DFT results

amorphous SiO2 surface with an OH density of 4.1 nm⁻², reaction Hthd → thd* + H* (by O-H scission, opening one of the surface's Si-O bonds; Hthd = 2,2,6,6-tetramethyl-3,5-heptanedione (enol)), supercell area of 1.45 nm² | r2SCAN+rVV10 (remark: this method missed its lab check on barriers; one patch of a glass that a learned potential made; the slab has a lower form) | ΔE‡ (from the adsorbed state): 1.38 eV | transition-state energy referenced to the reactants at infinite separation: 0.12 eV
free pair of neutral phosphorus and lutetium atoms, unrestricted formalism, lowest electronic state obtained | scalar-relativistic ωB97M-V (remark: unlike r2SCAN's) | N↑ − N↓ at 1.1 Å separation: 0.00 | N↑ − N↓ at 1.2 Å separation: 0.00